{"compound": "a free-standing (001) film of 8 cation layers cut from tetragonal (P42/nmc) ZrO2", "system": "indexed on a 3.6 × 3.6 × 5.2 Å cell, with 2 H2O taken up on each face per 26 Å² cell", "method": "one-shot HSE06 on r²SCAN+rVV10 orbitals and geometries", "remark": "not checked against measurements", "energy of the crystal that it was cut from relative to the bulk monoclinic (P21/c) phase [meV per cation]": 96.6}
{"compound": "free-standing Hf0.5Zr0.5O2 slab (parent phase: polar orthorhombic Pca21, orientation: (001), cation layers: 6)", "system": "[001] polar axis, alternating Hf/Zr cation planes, F⁻ adsorption on the positive face and F-for-O substitution on the negative face, 3 of each per 53 Å² (1×2) cell", "method": "one-shot HSE06 on r²SCAN+rVV10 orbitals and geometries", "remark": "not checked against measurements", "energy of the crystal that it was cut from relative to the bulk monoclinic (P21/c) phase [meV per cation]": 66.7}
{"compound": "vacuum-separated HfO2 (101) slab containing 5 cation planes and constructed from the tetragonal structure (space group P42/nmc)", "system": "hkl in the 3.6 × 3.6 × 5.2 Å cell setting, 4 HF/45 Å² adsorbed on each face", "method": "LDA on r²SCAN+rVV10 geometries", "remark": "not checked against measurements", "energy of the crystal that it was cut from relative to the bulk monoclinic (P21/c) phase [meV per cation]": 114.6}